First-principles data

Formula	Space group	Theory	E_form [eV atom⁻¹]
C2 K2 Pd1	P-3m1	DFT (r2SCAN)	-0.1
F3 Fe2 O1	Amm2	r2SCAN+U	-2.3